crystal & symmetry & system & functional & valence band maximum below the vacuum level [eV] \\
\hline
trigonal IKMgNiO$_{6}$(11$\bar{2}$0) surface & P312 & 10.4 Å thick & GGA-PBEsol & 5.58 \\
orthorhombic SiSn(1 0 0) surface & Pmm2 & H-passivated thin film, t = 14.9 Å & r2SCAN meta-GGA & 4.59 \\
AlGaTe$_{2}$ & - & sheet & r2SCAN meta-GGA & 5.16 \\
monoclinic HfS$_{4}$Zr & C2/m & sheet, thickness 1 layer & optB88-vdW & 6.71 \\